Computed values

According to SOGGA, Cd4SeS2Te (Cm) (remark: doubtful: the gap is so narrow that the bands may be inverted) has a mean electron mass of 0.06 electron masses.
At the PBEsol level, Ag2FeSnS4 (Fmm2) shows a largest spin moment on one atom of 2.995 μB.